First-principles data

hexagonal BaMn<sub>2</sub>Al<sub>9</sub> [P6/mmm, hexagonal] / r2SCAN meta-GGA / real relative permittivity (n² − k²) at 633 nm 3.9 / dielectric loss factor ε″ at 633 nm wavelength 28
Ba4AuIn3 [P4/mmm] / r2SCAN meta-GGA / elastic stiffness C11 39.9 GPa / elastic stiffness C12 17.9 GPa / elastic stiffness C13 18.9 GPa / elastic stiffness C33 36.6 GPa / elastic stiffness C44 16.0 GPa / elastic stiffness C66 22.2 GPa